Calculated properties

Crystal, Case, Method, Remark, Result
oxygen vacancy with incorporated hydrogen near the interface between amorphous Al2O3 and the amorphous InGaZnO4 beneath it, 0.2 Å into the amorphous InGaZnO4 from interface 1, HSE06 hybrid DFT, one site in one model; the passivant doesn't stay bonded at the defect; its depth differs with its charge; this method missed its lab check, "one third of the trace of the 69Ga hyperfine tensor A, atom with the most spin, charge state +2 3449.0 MHz"
an N vacancy near the interface of pseudomorphic Al0.25Ga0.75N on GaN(0001), "6.2 Å into the GaN from interface 2, the N face, (000-1), of GaN against Al0.25Ga0.75N, at a site bonded to 4 Ga", HSE06 hybrid DFT, one site in one model; this method missed its lab check, "one third of the trace of the 69Ga hyperfine tensor A, atom with the most spin, charge state +2 71.0 MHz"
interstitial H near the interface of Si3N4 on the polar faces of GaN, "5.4 Å into the GaN from interface 2, the N face, (000-1), of GaN against Si3N4, bonded to 1 Ga + 1 N at charge +1, bonded to 3 Ga at charge -1", HSE06 hybrid DFT, "one site in one model; the H stays a proton, with its electrons on the stack's own atoms; this method missed its lab check", "one third of the trace of the 69Ga hyperfine tensor A, atom with the most spin, charge state 0 1816.6 MHz"
N-vacancy defect near the interface between Al2O3 and GaN(0001), "1.5 Å into the GaN from interface 1, the Ga face, (0001), of GaN against Al2O3, at a site bonded to 4 Ga", HSE06 hybrid DFT, one site in one model; this method missed its lab check, "one third of the trace of the 69Ga hyperfine tensor A, atom with the most spin, charge state -2 1200.2 MHz"